Simulation summary

* amorphous Al2SiO5, reaction Al-O + H2 → Al-H + H-O of one molecule with one Al-O bond, at one 1.76 Å bond picked as typical, with the attacked Al bonded to 4 O, and the leaving O to 3 Al at angles of 114° and 128° to the bond: r²SCAN on r²SCAN+rVV10 geometries (remark: barely checked against measurements; a learned potential made the glass; probably about 0.2 eV too low, to judge by coupled cluster on molecules; the search is unsure in glasses with a metal; the attacked bond doesn't fully break; a higher saddle may lie on the way) transition-state energy (relative to the free gas and the empty glass) 2.65 eV, activation barrier (from the molecule's lowest state beside the bond) 2.56 eV
* non-crystalline CaMgSi₂O₆, reaction Ca-O + H2 → Ca-H + H-O of one molecule with one Ca-O bond, at one 2.45 Å bond picked for a low product, with the attacked Ca bonded to 5 O, and the leaving O to 1 Si, 1 Mg and 1 Ca at angles of 98° and 137° to the bond: r²SCAN+rVV10 (remark: barely checked against measurements; a learned potential made the glass; other bonds change too; probably about 0.2 eV too low, to judge by coupled cluster on molecules; the search is unsure in glasses with a metal) transition-state energy (relative to the free gas and the empty glass) 1.14 eV
* fluorinated β-Ga₂O₃(010) with 11.6×10¹⁴ F/cm², ligand transfer F* + Al(CH3)3 → CH3* + AlF(CH3)2, which hands CH3 to a top Ga atom (originally bonded to 3 F and 2 O), 1.37 nm² supercell: HSE06-D3(BJ)//r²SCAN+rVV10 (remark: r2SCAN+rVV10 missed its lab check on barriers; a bond has opened before the start, over an unknown barrier; the saddle may be that of another motion; the surface is metastable, as it has a lower form) transition-state energy (relative to the separated reactants) -2.17 eV, reverse barrier (from the adsorbed products) 0.72 eV
* organosilicate glass (SiCOH) with one methyl group to each Si (modelled as Si22C22O33H66), reaction Si-CH3 + HBr → Si-Br + CH4 of one molecule with one Si-CH3 bond, at one 1.85 Å bond picked for a low transition state, with the attacked Si bonded to 2 O and 2 C, and the leaving C to 3 H and 1 Si at angles of 111°, 111° and 113° to the bond: PBE0-D3(BJ) on r²SCAN+rVV10 geometries (remark: barely checked against measurements; the glass is a bond-switching model; probably about 0.2 eV too low, to judge by coupled cluster on molecules) transition-state energy (relative to the free gas and the empty glass) 1.04 eV, activation barrier (from the molecule's lowest state beside the bond) 1.38 eV
* H/InN(0001), with the reaction site excluded from the H coverage, reaction AlCH3(g) + NH2* → NH(AlH(CH3))* (insertion in a surface bond) at a surface In atom, θ_H = 0.75 ML, neighbouring In site occupied by H, cell area 1.30 nm²: HSE06-D3(BJ)//r²SCAN+rVV10 (remark: not checked against measurements; the path was followed in a higher electronic state; the surface rearranged as it relaxed) transition-state energy (relative to the separated reactants) -2.18 eV, reverse barrier (from an intermediate) 0.94 eV
* amorphous SiO2 with one OH group to six Si (modelled as Si36O75H6), reaction Si-O + HBr → Si-Br + H-O of one molecule with one Si-O bond, mean over 3 typical bonds: PBE0-D3(BJ) on r²SCAN+rVV10 geometries (remark: barely checked against measurements; the glass is a bond-switching model; probably about 0.2 eV too low, to judge by coupled cluster on molecules; at some sites the attacked bond doesn't fully break; at some sites a higher saddle may lie on the way) transition-state energy (relative to the free gas and the empty glass) 1.82 eV, activation barrier (from the molecule's lowest state beside the bond) 1.76 eV
* amorphous SiO_x network with stoichiometry x = 1.75 (represented by Si₄₀O₇₀), reaction Si-O + HCl → Si-Cl + H-O of one molecule with one Si-O bond, one typical 1.62 Å bond, attacked Si coordination: 3 O + 1 Si, leaving O coordination: 2 Si, angle at leaving O: 156°: PBE0-D3(BJ) on r²SCAN+rVV10 geometries (remark: barely checked against measurements; the glass is a bond-switching model; probably about 0.2 eV too low, to judge by coupled cluster on molecules) transition-state energy (relative to the free gas and the empty glass) 2.17 eV, activation barrier (from the molecule's lowest state beside the bond) 1.27 eV
* non-crystalline InGaZnO₄, reaction In-O + H2 → In-H + H-O of one molecule with one In-O bond, a single representative In–O bond, 2.18 Å, whose attacked In has 5 O nearest neighbours and whose leaving O has 1 Ga, 1 Zn and 1 In at angles of 114° and 126° to it: r²SCAN+rVV10 (remark: barely checked against measurements; a learned potential made the glass; probably about 0.2 eV too low, to judge by coupled cluster on molecules; the search is unsure in glasses with a metal; reducing the cations instead may be far more favourable) transition-state energy (relative to the free gas and the empty glass) 1.64 eV, activation barrier (from the molecule's lowest state beside the bond) 0.48 eV
* BPSG dielectric containing three boron and two phosphorus atoms per 14 silicon atoms (represented by Si₂₈B₆P₄O₇₅), reaction B-O + H2S → B-SH + H-O of one molecule with one B-O bond, attack on B with 3 O ligands, at one bond of length 1.37 Å selected for a low TS, leaving O attached to 1 B and 1 Si at 127° relative to the bond: r²SCAN+rVV10 (remark: barely checked against measurements; the glass is a bond-switching model; probably about 0.2 eV too low, to judge by coupled cluster on molecules) transition-state energy (relative to the free gas and the empty glass) 1.04 eV, activation barrier (from the molecule's lowest state beside the bond) 1.19 eV
* non-crystalline GeSe₂, reaction Ge-Se + HCl → Ge-Cl + H-Se of one molecule with one Ge-Se bond, local geometry of one site selected for a low transition state: Ge–Se 2.5 Å, Ge–Se–Ge 93°, 3 Se nearest neighbours at the attacked Ge, 2 Ge at the leaving Se: r²SCAN on r²SCAN+rVV10 geometries (remark: barely checked against measurements; a learned potential made the glass; probably about 0.2 eV too low, to judge by coupled cluster on molecules) transition-state energy (relative to the free gas and the empty glass) 0.52 eV, activation barrier (from the molecule's lowest state beside the bond) 0.70 eV
* porous organosilicate glass (SiCOH) with two methyl groups to three Si (modelled as Si27C18O45H54), reaction Si-O + H2S → Si-SH + H-O of one molecule with one Si-O bond, at one 1.63 Å bond picked for a low transition state, with the attacked Si bonded to 3 O and 1 C, and the leaving O to 2 Si at an angle of 144° to the bond: rev-vdW-DF2 on r²SCAN+rVV10 geometries (remark: barely checked against measurements; the glass is a bond-switching model; probably about 0.2 eV too low, to judge by coupled cluster on molecules) transition-state energy (relative to the free gas and the empty glass) 1.37 eV, activation barrier (from the molecule's lowest state beside the bond) 1.59 eV
* amorphous sp² network of BN, reaction B-N + H2S → B-SH + H-N of one molecule with one B-N bond, averaged over 3 representative bonds: PBE0-D3(BJ) on r²SCAN+rVV10 geometries (remark: barely checked against measurements; the glass is a bond-switching model; probably about 0.2 eV too low, to judge by coupled cluster on molecules; at some sites the attacked bond doesn't fully break; at some sites a higher saddle may lie on the way) transition-state energy (relative to the free gas and the empty glass) 1.91 eV, activation barrier (from the molecule's lowest state beside the bond) 2.16 eV
* amorphous In2O3, reaction In-O + NH3 → In-NH2 + H-O of one molecule with one In-O bond, at one 2.24 Å bond picked as typical, with the attacked In bonded to 6 O, and the leaving O to 4 In at angles of 99°, 100° and 103° to the bond: PBE0-D3(BJ) on r²SCAN+rVV10 geometries (remark: barely checked against measurements; a learned potential made the glass; other bonds change too; probably about 0.2 eV too low, to judge by coupled cluster on molecules; the search is unsure in glasses with a metal; the attacked bond doesn't fully break; includes a lasting rearrangement of the glass) transition-state energy (relative to the free gas and the empty glass) 2.83 eV
* H₁₂Si₁₀₈ model of a-Si:H with 10% H, reaction Si-H + HBr → Si-Br + H2 of one molecule with one Si-H bond, at a single 1.49 Å bond chosen to give a low transition state, with the attacked Si bonded to H at 1.49, Si at 2.37, Si at 2.42 and Si at 2.48 Å and the departing H bonded to 1 Si: r²SCAN on r²SCAN+rVV10 geometries (remark: barely checked against measurements; a learned potential made the glass; other bonds change too; some cells of the glass have a lower form; probably about 0.2 eV too low, to judge by coupled cluster on molecules; the highest of 3 saddles; a higher saddle may lie on the way; the gap nearly closes, so one determinant may be unreliable) transition-state energy (relative to the free gas and the empty glass) 0.68 eV
* non-crystalline Si₂N₂O, reaction Si-O + CH3OH → Si-OCH3 + H-O of one molecule with one Si-O bond, breaking one 1.63 Å bond picked so that both TS and product lie low in energy, where the target Si bonds to 3 O and 1 N and the outgoing O has 2 bonds to Si meeting at 120°: r²SCAN+rVV10 (remark: barely checked against measurements; a learned potential made the glass; probably about 0.2 eV too low, to judge by coupled cluster on molecules; the attacked bond doesn't fully break) transition-state energy (relative to the free gas and the empty glass) 0.32 eV, activation barrier (from the molecule's lowest state beside the bond) 1.03 eV
* non-crystalline Nb₂O₅, reaction Nb-O + H2 → Nb-H + H-O of one molecule with one Nb-O bond, one bond selected for low E_TS, r = 3.99 Å, CN(attacked Nb) = 6 O, CN(leaving O) = 2 Nb, θ(Nb–O–Nb) = 55° and 167° relative to the bond: rev-vdW-DF2 on r²SCAN+rVV10 geometries (remark: barely checked against measurements; a learned potential made the glass; other bonds change too; probably about 0.2 eV too low, to judge by coupled cluster on molecules; the search is unsure in glasses with a metal; reducing the cations instead may be far more favourable; the attacked bond doesn't fully break; counted from a lower form of the glass) transition-state energy (relative to the free gas and the empty glass) 0.69 eV
* amorphous TiSi2O6, reaction Si-O + NH3 → Si-NH2 + H-O of one molecule with one Si-O bond, at one 1.64 Å bond picked for a low transition state, with the attacked Si bonded to 4 O, and the leaving O to 1 Si and 1 Ti at an angle of 140° to the bond: rev-vdW-DF2 on r²SCAN+rVV10 geometries (remark: barely checked against measurements; a learned potential made the glass; probably about 0.2 eV too low, to judge by coupled cluster on molecules; the search is unsure in glasses with a metal) transition-state energy (relative to the free gas and the empty glass) -0.13 eV
* non-crystalline La₂Hf₂O₇, reaction Hf-O + NH3 → Hf-NH2 + H-O of one molecule with one Hf-O bond, at one typical bond: rev-vdW-DF2 on r²SCAN+rVV10 geometries (remark: barely checked against measurements; a learned potential made the glass; probably about 0.2 eV too low, to judge by coupled cluster on molecules; the search is unsure in glasses with a metal; the attacked bond doesn't fully break) transition-state energy (relative to the free gas and the empty glass) 2.29 eV
* low-density a-SiO₂, reaction Si-O + NH3 → Si-NH2 + H-O of one molecule with one Si-O bond, one bond chosen as representative, 1.63 Å long, coordination 4 O at the attacked Si and 2 Si at the leaving O, angle at that O 136°: PBE0-D3(BJ) on r²SCAN+rVV10 geometries (remark: barely checked against measurements; the glass is a bond-switching model; probably about 0.2 eV too low, to judge by coupled cluster on molecules) transition-state energy (relative to the free gas and the empty glass) 1.64 eV, activation barrier (from the molecule's lowest state beside the bond) 1.69 eV
* 2×1-reconstructed Si₀.₅Ge₀.₅(100) surface, one Cl per dimer atom, etch step Cl(g) → Cl (on its neighbour Si), with none of the surface's bonds parted (the first reaction of Cl• near the Si-Si back bond of (*Ge)(*GeCl)(*Si)SiCl), 1.22 nm² supercell: RPBE//r²SCAN+rVV10 (remark: r2SCAN+rVV10 missed its lab check on barriers; another bond may react more easily; its electronic state is in doubt; one random arrangement of the alloy; semilocal DFT tends to lower or remove radicals' barriers; the etchant has already bound at the start; the saddle may be that of another motion; without the halogen atom's spin-orbit coupling) transition-state energy (relative to the separated reactants) -0.95 eV
* amorphous carbon hydrogenated to 36 at.% H (model composition C₉₆H₅₄), reaction C=C + NH3 → C(NH2)-CH of one molecule with one C=C bond, at one 1.34 Å bond picked as typical, with the attacked C bonded to 1 H and 2 C, and the double bond's other C to 3 C at angles of 117° and 126° to the bond: r²SCAN+rVV10 (remark: barely checked against measurements; the glass is a bond-switching model; probably about 0.2 eV too low, to judge by coupled cluster on molecules) transition-state energy (relative to the free gas and the empty glass) 3.24 eV, activation barrier (from the molecule's lowest state beside the bond) 2.62 eV
* non-crystalline SnO₂, reaction Sn-O + H2 → Sn-H + H-O of one molecule with one Sn-O bond, bond selected as typical, Sn–O distance 2.03 Å, first shell of 6 O for the attacked Sn and 3 Sn for the leaving O, Sn–O–Sn angles involving the bond 107°, 127°: r²SCAN+rVV10 (remark: barely checked against measurements; a learned potential made the glass; probably about 0.2 eV too low, to judge by coupled cluster on molecules; the search is unsure in glasses with a metal; reducing the cations instead may be far more favourable; the attacked bond doesn't fully break) transition-state energy (relative to the free gas and the empty glass) 2.10 eV, activation barrier (from the molecule's lowest state beside the bond) 1.74 eV
* unpassivated Ti(0001) surface, reaction N2H4 → NHNH2* + H* (dissociative adsorption), 1.19 nm² supercell: r²SCAN+rVV10 (remark: this method missed its lab check on barriers; r2SCAN+rVV10's magnetism here may be an artefact) transition-state energy (relative to the separated reactants) -1.22 eV, reverse barrier 2.54 eV
* amorphous GeS2, reaction S-S + CH3OH → S-OCH3 + H-S of one molecule with one S-S bond, at one 2.05 Å bond picked as typical, with the attacked S bonded to 1 S and 1 Ge, and the leaving S to 1 S and 1 Ge at an angle of 101° to the bond: rev-vdW-DF2 on r²SCAN+rVV10 geometries (remark: barely checked against measurements; a learned potential made the glass; probably about 0.2 eV too low, to judge by coupled cluster on molecules; the highest of 2 saddles) transition-state energy (relative to the free gas and the empty glass) 2.20 eV, activation barrier (from the molecule's lowest state beside the bond) 2.41 eV